When GaV2O4F in C2/m is calculated with r²SCAN+U (remark: the magnetic order is undecided), the net spin moment is 0.50 μB per atom.

We ran r2SCAN on La-123 (Ba2LaCu3O7) and found that its a* minus b* in the CIE L*a*b* colour space is 4.0.

When Ba4PdAs2 in I-42d (temperature: 300) is calculated with r²SCAN+rVV10, the phonon thermal conductivity κ_ph in the direction where it is highest, from the Boltzmann equation with r2SCAN at 300 K is 1.10 W/m-K, the isotope-pure κ_ph at T = 300 K, averaged over directions (BTE, r2SCAN) is 0.98 W/m-K, the four-phonon contribution to the total scattering rate of heat-carrying phonons at 300 K (BTE, r2SCAN) is 7.8 %, the Λ_50 at 300 K (phonon BTE, r2SCAN) is 18.4 nm, the r2SCAN-BTE κ_l ∥ a at 300 K is 0.91 W/m-K and the lattice thermal conductivity along the b axis at 300 K (BTE, r2SCAN) is 0.91 W/m-K.

When BaTa2Se4 in Pbcm (temperature: 600, bands: hse06, carriers: holes, doping: 19) is calculated with strained cells' stresses (r²SCAN), the longitudinal modulus used as AMSET input is 116 GPa.

We ran r2SCAN on ReIrSi3 in Pbcn and found that its ΔE_f is -0.52 eV atom⁻¹.

We ran linear response in r²SCAN on LaBi2 in Cmce and found that its λ_ep (r2SCAN) is 0.35.

We ran Boltzmann equation in PET-MAD, on a structure that the potential relaxed and DFT didn't on NaMgBi in Pbca (temperature: 300) and found that its coherence fraction κ_C/κ_L at 300 K (MLIP, BTE) is 17.00 %, its fraction of the scattering of heat-carrying phonons arising from four-phonon (4ph) processes at 300 K in a Boltzmann transport calculation with a machine learning interatomic potential (MLIP) is 11.0 %, its phonon mean-free-path at a normalised accumulated thermal conductivity of 0.5 at 300 K (Peierls–Boltzmann equation, ML interatomic potential) is 15.4 nm, its MLIP lattice thermal conductivity in the a direction at 300 K from the phonon BTE is 0.99 W/m-K, its MLIP-BTE κ_l ∥ b at 300 K is 0.84 W/m-K and its c-axis phonon thermal conductivity κ_ph at T = 300 K (Boltzmann transport equation, MLFF) is 0.87 W/m-K.

We ran HSE06 on Cu2ZnHfTe4 in P-42m and found that its volume is 29.0 A^3/atom.